Task: estimate the r2SCAN shifted to the HSE06 gap result for PdAs2 (C2/c).
Answer: refractive index at long wavelengths 4.46, electronic permittivity 19.9, refractive index at 589 nm 4.43, birefringence at long wavelengths 0.825, birefringence at 589 nm 0.707 and onset of direct absorption at 1 per μm 0.92 eV

Task: estimate the r2SCAN+U+rVV10 shifted to the HSE06 gap result for Cs2GaTiCl6 (Immm).
Answer: refractive index at long wavelengths 1.89, electronic permittivity 3.56, refractive index at 589 nm 1.96, Abbe number 15, onset of direct absorption at 1 per μm 2.92 eV and calculated onset above band gap 0.14 eV

Q: What does r2SCAN shifted to the HSE06 gap give for Cs2LiCrH6 (P-3m1)?
A: The refractive index at long wavelengths is 1.71, the electronic permittivity is 2.92, the refractive index at 589 nm is 1.74, the birefringence at long wavelengths is 0.020, the birefringence at 589 nm is 0.024 and the Abbe number is 30.

Task: estimate the r2SCAN+rVV10 shifted to the HSE06 gap result for Tl2Dy2NpS6 (C2/m).
Answer: refractive index at long wavelengths 2.43, electronic permittivity 5.88, refractive index at 589 nm 2.59, birefringence at long wavelengths 0.058, birefringence at 589 nm 0.097 and onset of direct absorption at 1 per μm 2.64 eV

Task: estimate the r2SCAN+U shifted to the HSE06 gap result for FeTiO3 (P1).
Answer: refractive index at long wavelengths 2.32, electronic permittivity 5.37, refractive index at 589 nm 2.47, birefringence at long wavelengths 0.142, birefringence at 589 nm 0.156 and onset of direct absorption at 1 per μm 2.57 eV
In the lab, FeTiO3 (ilmenite, R-3) shows a refractive index of 2.7 (at 589 nm, in the basal plane).

Q: What does r2SCAN shifted to the HSE06 gap give for Ag5VO4F2 (Amm2)?
A: The refractive index at long wavelengths is 2.19, the electronic permittivity is 4.80, the refractive index at 589 nm is 2.32, the birefringence at long wavelengths is 0.081, the birefringence at 589 nm is 0.127 and the onset of direct absorption at 1 per μm is 2.86 eV.

Q: What does r2SCAN+rVV10 shifted to the HSE06 gap give for YPuNBr3 (C2/m)?
A: The refractive index at long wavelengths is 2.10, the electronic permittivity is 4.41, the refractive index at 589 nm is 2.21, the birefringence at long wavelengths is 0.110, the birefringence at 589 nm is 0.223 and the onset of direct absorption at 1 per μm is 2.39 eV.

Q: What does r2SCAN shifted to the HSE06 gap give for HfGeO4 (I41/amd)?
A: The refractive index at long wavelengths is 1.92, the electronic permittivity is 3.70, the refractive index at 589 nm is 1.95, the birefringence at long wavelengths is 0.088, the birefringence at 589 nm is 0.091 and the Abbe number is 52.

Q: What does r2SCAN+rVV10 shifted to the HSE06 gap give for Cs2PbBr2F2 (I4/mmm)?
A: The refractive index at long wavelengths is 1.80, the electronic permittivity is 3.24, the refractive index at 589 nm is 1.85, the birefringence at long wavelengths is 0.168, the birefringence at 589 nm is 0.197 and the Abbe number is 25.

Q: What does r2SCAN+U shifted to the HSE06 gap give for Co3AsO8 (C2/m)?
A: The refractive index at long wavelengths is 2.50, the electronic permittivity is 6.24, the refractive index at 589 nm is 2.73, the birefringence at long wavelengths is 0.160, the birefringence at 589 nm is 0.225 and the onset of direct absorption at 1 per μm is 2.66 eV.

Task: estimate the r2SCAN+U shifted to the HSE06 gap result for Pb2V3O9 (Cc).
Answer: refractive index at long wavelengths 2.21, electronic permittivity 4.87, refractive index at 589 nm 2.28, birefringence at long wavelengths 0.038, birefringence at 589 nm 0.044 and Abbe number 23

Q: What does r2SCAN shifted to the HSE06 gap give for AgAuO2 (Pmna)?
A: The refractive index at long wavelengths is 2.69, the electronic permittivity is 7.25, the refractive index at 589 nm is 3.20, the birefringence at long wavelengths is 0.303, the birefringence at 589 nm is 0.321 and the onset of direct absorption at 1 per μm is 2.21 eV.